Simulation summary

| Formula | Symmetry | Method | Remark | ΔEf [eV atom⁻¹] |
|---|---|---|---|---|
| CSe₂ (carbon diselenide) | Pa3̄ | MS0 | doubtful: it includes the strain energy of another functional's geometry | 0.77 |
| Cu2PbGeS2Se2 | C2 | HSE | - | -0.40 |
| PdTa | R3̄m | HSE | - | -0.17 |
| PtRu₂Sc₃ | P4/mmm | OFR2 | doubtful: it includes the strain energy of another functional's geometry | -0.83 |
| RhKF₆ | R3̄ | r²SCAN | - | -2.07 |
| ordered Hg₀.₅Zn₀.₅S₀.₈₇₅Se₀.₁₂₅ | P3m1 | r2SCAN+rVV10 | - | -0.57 |
| Ni₃PtSi₂ | P6̄m2 | r²SCAN | - | -0.43 |
| Zn₂ZrSb | I4̄m2 | MS-PBEl | - | -0.37 |